SrTiIr (P4/nmm, tetragonal), Zr at the Ti position (ZrTi), sublattice concentration 1/8
functional: OFR2
remark: doubtful: it includes the strain energy of another functional's geometry
energy of substitution: 0.1 eV

Ti2Sn3S6Se4 (C2/m), sheet, 1 layer
functional: vdW-DF-cx
cleavage energy Ecl: 0.3 J/m²

Hf2ZrS4Se2 (C2, monoclinic), 2D sheet, 1L nanosheet
functional: LDA
ionization potential: 6.2 eV

ScAu2Zn2Ga (P-3m1), (11-20) surface, 8.9 Å film
functional: PET-OMAD-S (machine-learned potential)
surface energy: 1.1 J/m²

Sr2Ga2Ge (C2/m, monoclinic)
functional: r²SCAN
lattice parameter along the a axis: 12.09 Å
lattice parameter b: 4.239 Å
lattice constant c: 11.48 Å
ρ: 4.747 g/cm³
mean nearest-neighbor separation: 2.807 Å
angle β between the conventional lattice vectors a and c: 112.9 deg

Co6Ni5 (P-1, triclinic)
functional: MACE-MPA-0 (machine-learned potential)
θD^el: 534.5 K

AuAl (Pnma), Tl substituting for Al, 25% Tl
functional: HSE
DOS within ~0.4 eV of EF: 0.217 states/eV per atom

Zr2Ti3NbN6 (Pmm2, orthorhombic), neutral vacancy on the N sublattice (VN) (site 6 of 6), pure-element reservoirs, 48-atom supercell
functional: r2SCAN+D3(BJ)-ATM
defect formation energy: 2.7 eV

Mg3Y3CuZnAl (P-6, hexagonal), Lu at the Y position (LuY), sublattice concentration 1/9
functional: optB86b-vdW
remark: doubtful: it includes the strain energy of another functional's geometry
energy of substitution: 0.2 eV

LaScO3 (P-6m2)
functional: r²SCAN
average electron effective mass: 0.56 m0

Hf2TaNbC4 (R-3m, rhombohedral), neutral native C interstitial (C_i), pure-element reservoirs, 32-atom supercell
functional: GGA-PBEsol
defect formation energy: 4.5 eV

LaCu2Bi2S2O4 (C2/m, monoclinic), Cl at the S position (ClS), sublattice concentration 1/8
functional: r2SCAN+D3(BJ)-ATM
DOS within ~0.4 eV of EF: 0.275 states/eV per atom

(110)-oriented Nb2W2Mo surface (Fmm2, orthorhombic), film thickness 7.8 Å
functional: AM05
DOS within ~0.2 eV of EF: 0.952 states/eV per atom

TiGeO4 (Cm), neutral Ti interstitial, 36-atom cell, from the pure elements
functional: GGA-PBEsol
defect formation energy: -1.0 eV

ScZnVO4 (Imma), N substituting for O (next to 2 Sc, 1 V and 1 Zn), 1 in 16
functional: HSEsol
total spin magnetic moment of the cell: 7 μB
largest local spin magnetic moment μ_spin: 1.637 μB

YGa4Al (Pmma), Ni substituting for Al, 1 in 4
functional: r2SCAN+SOC
DOS within ~0.4 eV of EF: 0.372 states/eV per atom

VW2Ge3Si3 (I4mm, tetragonal), In at the Ge position (In_Ge) (next to 1 Ge, 4 Si, 1 V and 4 W), sublattice concentration 1/12
functional: r2SCAN+SOC
DOS within ~0.4 eV of EF: 0.286 states/eV per atom

(110)-oriented InGa2As3 surface (C222_1, orthorhombic), film thickness 5.5 Å
functional: r²SCAN
ionization potential: 4.7 eV

Ta3TiVC5 (I4mm, tetragonal)
functional: HSE
DOS within ~0.2 eV of EF: 0.324 states/eV per atom

La2AlGe2 (P4/mbm, tetragonal), neutral H interstitial defect (H_i), calculated in a cell of 30 atoms
functional: HISS
DOS within ~0.4 eV of EF: 0.380 states/eV per atom

ZrW2MoSe3S5 (Pm)
functional: rev-vdW-DF2
calculated band-gap energy: 0.0 eV

Mg3SiGe (Pmc21)
functional: HSE
calculated band-gap energy: 0.0 eV

ordered GaSe0.5S0.5 (R3m, rhombohedral), 2D sheet, 1L nanosheet
functional: LDA
calculated band-gap energy: 2.3 eV

Cu2Al2STe3 (C2, monoclinic), Cl at the S position (ClS), sublattice concentration 1/4
functional: r²SCAN
remark: doubtful: the moment doesn't fit the electron count, so bands are partly filled on this k-mesh
total spin magnetic moment of the cell: 0.778 μB
largest local spin magnetic moment μ_spin: 0.113 μB

In6Se3S2 (C2/m, monoclinic), neutral native S interstitial (S_i), pure-element reservoirs, 33-atom supercell
functional: r²SCAN
defect formation energy: -0.3 eV

KLiCd3O4 (Cm, monoclinic)
functional: SevenNet-0 (machine-learned potential)
arithmetic mean of the Voigt and Reuss shear moduli: 24.26 GPa
aggregate Young's modulus Y (VRH): 64.18 GPa
VRH Poisson's ratio: 0.323

CoIrF6 (R-3), neutral Co-on-Ir antisite, 32-atom cell
functional: HSE
remark: doubtful: the run may have ended in a false, metastable or unconverged electronic or spin state
total spin magnetic moment of the cell: 16 μB
largest local spin magnetic moment μ_spin: 3.243 μB

(110)-oriented TaNbMoMn surface (P4mm, tetragonal), film thickness 6.6 Å
functional: PBEsol+SOC
DOS within ~0.2 eV of EF: 1.035 states/eV per atom
largest local spin magnetic moment μ_spin: 2.649 μB
largest orbital moment magnitude on any atom: 0.026 μB

In2Al5GeSb6 (P1), far pair
functional: GGA-PBEsol
calculated gap between the highest occupied and lowest unoccupied levels: 0.000 eV

(100)-oriented Y5Bi4Se surface (I4/m, tetragonal), film thickness 14.5 Å
functional: HISS
calculated band-gap energy: 0.0 eV

As2O3, Ge at the As position (GeAs) (site 2 of 2) in a sheet, sublattice concentration 1/8
functional: GGA-PBEsol
remark: doubtful
conduction band minimum below the vacuum level: 4.9 eV

CaLa2SnO (P4/mmm, tetragonal), neutral vacancy on the O sublattice (VO), pure-element reservoirs, 30-atom supercell
functional: r²SCAN
defect formation energy: 6.8 eV